First-principles data

Sb2SeTe2, two-dimensional (2D) nanosheet / r2SCAN+D3(BJ) (remark: doubtful) / electron affinity: 4.04 eV
ZrSSe (space group P3m1) / PBE+D3(BJ) / mass per unit volume: 4.849 g/cm^3 / average distance from each atom to its closest neighbor: 2.598 Å / lattice constant a: 3.686 Å / unit-cell parameter c: 5.885 Å / avg. distance from Zr to its 6 NNs: 2.622 Å
SiGeTeS3 (space group P1), 1 + 1 superlattice / optB88-vdW / CBM effective mass: 0.80 m_0
Ge2SbBiSe5, two-dimensional (2D) nanosheet, two layers, parallel, Se over Se / LDA (remark: doubtful) / electron affinity: 5.02 eV
SnBiSbS4, two-dimensional (2D) nanosheet / rev-vdW-DF2 (remark: doubtful) / valence band maximum below the vacuum level: 6.05 eV
PbGeSn2S2Se2 (space group P4/mmm), 3 + 3 superlattice / LDA / average volume per atom: 23.7 Å³/atom
Sn2Si2CGe3 (space group Pmm2) / MACE-MPA-0 (machine-learned potential) / average volume per atom: 21.6 Å³/atom
CrFeC2 (space group P-6m2) / PET-OMat-S (machine-learned potential) / VRH shear modulus G: 88.54 GPa / Hill-averaged Young's modulus: 237.3 GPa / highest Γ-point phonon frequency of the simulation cell: 680.6 cm^-1 / Voigt-Reuss-Hill Poisson ratio ν_VRH: 0.340 / longitudinal wave velocity of the polycrystalline aggregate: 7.953 km s⁻¹ / polycrystalline shear wave velocity: 3.914 km s⁻¹
InGaPAs (space group P-4m2), 2 + 2 superlattice / PET-OMAD-S (machine-learned potential) / average volume per atom: 24.0 Å³/atom
tantalum diselenide, two-dimensional (2D) nanosheet / PBE+D3(BJ) / E_form: -0.68 eV atom⁻¹
Cd3HgS2Te2 (space group P3m1) / PET-MAD-S 1.6 (machine-learned potential) / VRH shear modulus G: 11.19 GPa / Hill-averaged Young's modulus: 31.07 GPa / elastic stiffness coefficient c11: 64.02 GPa / elastic stiffness coefficient c12: 38.38 GPa / elastic stiffness coefficient c13: 33.41 GPa / elastic stiffness coefficient c33: 77.35 GPa
WMoP2SbAs (space group Cm), 1 + 1 superlattice / MACE-MPA-0 (machine-learned potential) / Debye temperature ΘD from the average sound velocity: 369.3 K
Hf2PdZn (space group P4/mmm) / MACE-MPA-0 (machine-learned potential) / E_form: -0.41 eV atom⁻¹
ZnHgSTe (space group P3m1) / HSE06 / computed VBM–CBM gap: 0.64 eV
LiSc (space group P4/mmm), 1 + 1 superlattice / r2SCAN / electronic DOS in a window of about ±0.4 eV centered on the Fermi energy: 1.129 states/eV per atom
HfSSe, two-dimensional (2D) nanosheet, two layers, turned 180°, S over S / PBE0@PBE / computed lowest direct bandgap: 3.235 eV